Calculated properties

According to hybrid DFT (HSE06), HgPtS2 [P21/c] has an E_f of -0.41 eV atom⁻¹.
According to DFT (PBEsol), ScPd2Be3 [P6/mmm] has an E_f of -0.53 eV atom⁻¹.
According to hybrid DFT (HSE06), BeThO3 [Pm-3m] has an E_f of -3.16 eV atom⁻¹.
At the DFT (r2SCAN) level, NaSc4P4 [I4/mmm] shows an E_f of -1.43 eV atom⁻¹.
According to DFT (r2SCAN), trigonal NiSi₆ [P3̄m1] has an E_f of -0.04 eV atom⁻¹.
At the DFT (PBEsol) level, tetragonal LiPd₂H₂ [I4/mmm] shows an E_f of -0.34 eV atom⁻¹.
According to DFT (r2SCAN), triclinic NaZn₂ReN₄ [P1̄] has an E_f of -0.22 eV atom⁻¹.
At the DFT (r2SCAN) level, orthorhombic K₃CuSi₄ [Ama2] shows an E_f of -0.09 eV atom⁻¹.
At the hybrid DFT (HSE06) level, monoclinic Pb₂InNbO₆ [Cm] shows an E_f of -1.80 eV atom⁻¹.
According to DFT (r2SCAN), tetragonal MgRuAs [P4/nmm] has an E_f of -0.46 eV atom⁻¹.
At the r2SCAN+rVV10 level, cubic ordered LiHg₀.₅Zn₀.₅ [F4̄3m] shows an E_f of -0.29 eV atom⁻¹.
According to DFT (r2SCAN), orthorhombic WCrCo₂B₂ [Pmn2₁] has an E_f of -0.28 eV atom⁻¹.
At the r2SCAN+rVV10 level, orthorhombic HfSBr₂ [Immm] shows an E_f of -1.46 eV atom⁻¹.
According to DFT (r2SCAN), rhombohedral Ni₄P₅S₃ [R3] has an E_f of -0.41 eV atom⁻¹.
According to rev-vdW-DF2, InGaS2 [I4/mcm] has an E_f of -0.62 eV atom⁻¹.
According to r2SCAN+rVV10, cubic K₂PdBr₆ has an E_f of -1.11 eV atom⁻¹.